## FePd2Pt (space group #69), collinear AFM, moments changing sign from one (010) plane to the next
BLYP results
remark: doubtful: it includes the strain energy of another functional's geometry
ΔE relative to the FM-initialized calculation: 108.8 meV per Fe atom

## α-ferrous sulfate, collinear AFM, moments changing sign from one (110) plane to the next
revPBE results
remark: doubtful: it includes the strain energy of another functional's geometry
ΔE relative to the FM-initialized calculation: -10.31 meV per Fe atom

## lithium iron(III) pyrophosphate (space group #4), nonmagnetic calculation
AM05 results
remark: doubtful: it includes the strain energy of another functional's geometry
ΔE relative to the FM-initialized calculation: 1244 meV per Fe atom

## CaFeSi2O6 (space group #15), collinear AFM, moments changing sign from one (001) plane to the next
AM05 results
remark: doubtful: it includes the strain energy of another functional's geometry
ΔE relative to the FM-initialized calculation: 236.0 meV per Fe atom

## FeNbTe3 (space group P21/m), spins alternating (010) planes
r2SCAN+rVV10 results
remark: doubtful: it includes the strain energy of another functional's geometry
ΔE relative to the FM-initialized calculation: -18.39 meV per Fe atom

## BaPbFeBiO6 (space group #216), collinear AFM, moments changing sign from one (111) plane to the next
PBEsol results
remark: doubtful: the cells may differ in a second way, such as a distortion that only some of them made, so their differences needn't come from the stated change
ΔE relative to the FM-initialized calculation: -250.4 meV per Fe atom

## ferberite (iron tungstate) (space group #13), nonmagnetic calculation
LAK results
remark: doubtful: it includes the strain energy of another functional's geometry
ΔE relative to the FM-initialized calculation: 1328 meV per Fe atom

## SrLaFe2O6 (space group #123), collinear AFM, moments changing sign from one (001) plane to the next
PBE results
remark: doubtful
ΔE relative to the FM-initialized calculation: 102.4 meV per Fe atom

## barium iron niobate (space group #123), nonmagnetic calculation
r²SCAN results
remark: doubtful: it includes the strain energy of another functional's geometry
ΔE relative to the FM-initialized calculation: 1662 meV per Fe atom

## iron selenide (space group #194), nonmagnetic calculation
MS2 results
remark: doubtful: it includes the strain energy of another functional's geometry
ΔE relative to the FM-initialized calculation: -24.41 meV per Fe atom

## Fe6GaAs (space group #187), collinear AFM, moments changing sign from one (0001) plane to the next
SCAN results
remark: doubtful: it includes the strain energy of another functional's geometry
ΔE relative to the FM-initialized calculation: 189.5 meV per Fe atom

## Na4FeO3 (space group #9), collinear AFM, moments changing sign from one (001) plane to the next
WC results
remark: doubtful: it includes the strain energy of another functional's geometry
ΔE relative to the FM-initialized calculation: -11.44 meV per Fe atom